Simulation summary

| Compound | System | Method | Remark | C 2p share of the extra electron's orbital in the relaxed anion [%] | N 2p share of the extra electron's orbital in the relaxed anion [%] | Fe 3d share of the extra electron's orbital in the relaxed anion [%] | Share of the extra electron's orbital in the relaxed anion that lies outside the free atoms' occupied shells [%] | Root-mean-square radius of the extra electron's orbital in the relaxed anion [Å] |
|---|---|---|---|---|---|---|---|---|
| gaseous Fe(CO)3(py) | name: tricarbonyl(pyridine)iron | ωB97M-V//ωB97X-D3(BJ) | spin-contaminated | 68 | 19 | 8 | 4 | 2.2 |